Simulation summary

amorphous In-Ga oxide (In:Ga = 1:2), O atom (bonded to 3 In and 1 Ga; 2.56 Å from the defect) at an O vacancy (charge +2; the missing O was bonded to 1 In and 2 Ga; nearest metals Ga at 1.8 Å, In at 2.1 Å, Ga at 2.6 Å, Ga at 3.2 Å and In at 3.3 Å) / r2SCAN meta-GGA (remark: such values missed their lab check; a learned potential made the glass; includes a lasting rearrangement of the glass) / C_Q(¹⁷O): -3.75 MHz / EFG tensor asymmetry: 0.68
amorphous In-Ga-Zn oxide (In:Ga:Zn = 4:1:1), Zn atom (bonded to 4 O; 3.51 Å from the defect) at an O vacancy holding one H (charge -1; as H on metal; the missing O was bonded to 2 In, 1 Ga and 1 Zn; nearest metals Zn at 2.0 Å, In at 2.2 Å, In at 2.3 Å, Ga at 2.5 Å and Ga at 3.3 Å) / r2SCAN meta-GGA (remark: not checked against measurements; a learned potential made the glass; it may ionize in a larger cell; metals trap two of the electrons, and in HSE06 such forms are almost never as stable as charge +1; without the cell's charged background, about 0.2 eV higher per unit of positive charge; with the core hole its sign may differ) / Zn 1s BE shift (initial state only) vs. mean Zn BE of the defect-free film: -0.32 eV / initial-state zinc 1s core-electron binding energy minus that of the same atom without the defect: -0.01 eV
Ni2Si (#62), Rh-for-Si substitution / PBEsol on r2SCAN geometries (remark: not checked against measurements) / defect formation energy of dissolved Rh, chemical potentials fixed by bulk Rh and bulk Si: 2.50 eV
α-Al2O3 (#167), Ca-for-Al substitution next to a F-for-O substitution, in its lowest form at each charge / DD-r2SCAN (remark: not checked against measurements) / lowest principal elastic dipole moment at charge 0 (positive sign: defect expands the lattice): 15.6 eV / P2 (q = 0), elastic dipole tensor eigenvalue with P1 ≤ P2 ≤ P3 (positive for expansion): 22.5 eV / P1 in the 0 charge state (elastic dipole principal values ordered P1 ≥ P2 ≥ P3, positive for dilatation of the crystal): 26.4 eV
previously adsorbate-free (110) face of rutile-structure SnO2 loaded with 0.8 HF per square nanometer, 1.29 nm² cell / HSE06//r2SCAN+rVV10 (remark: sensitive to the slab's thickness) / valence-band maximum (VBM) of the upper half-slab on the absolute vacuum scale: -8.71 eV / LUMO level of the upper half of the slab relative to vacuum: -6.23 eV
m-ZrO2(001) with 7.5 bridging OH nm⁻², after Br substitution of 1.9 OH nm⁻², reaction OH(surface) + HBr(g) → Br(surface) + H2O(g), 1.07 nm² cell / HSE06//r2SCAN+rVV10 (remark: not checked against measurements) / mean differential reaction energy over the range from zero to this coverage: -0.03 eV / mean reaction energy between 0.9 nm⁻² and this coverage: -0.10 eV
reaction Ti(N(CH3)2)4* + H* → Ti(N(CH3)2)3* + HN(CH3)2* on Si/Ti-terminated C54-TiSi2(131) (axes a < b < c) / harmonic transition-state theory on r2SCAN+rVV10//rev-vdW-DF2 (remark: the same calculation in rev-vdW-DF2 missed its lab check on barriers; only an estimate, as no saddle converged) / lg(kf/s⁻¹) at 200 °C, site-normalised, unit coverages: 5.2 / lg(kf/s⁻¹) at 300 °C, site-normalised, unit coverages: 6.9 / lg(kf/s⁻¹) at 400 °C, site-normalised, unit coverages: 8.1 / log10 of the reverse rate coefficient in s⁻¹ per surface site at 300 °C, for unit coverages of the reacting species: -11.3
bare (110)-oriented Mo, band of the symmetric C-H stretch of CH3 bonded to three Mo (one mode per cell) at the reacting site after the step NMe2* → NMe* + CH3* (earlier: NMe2 is adsorbed alone), 1.1 nm² cell / GGA-PBEsol (remark: such values missed their lab check in r2SCAN+rVV10; the product may have lower forms) / harmonic vibrational frequency: 2618 cm^-1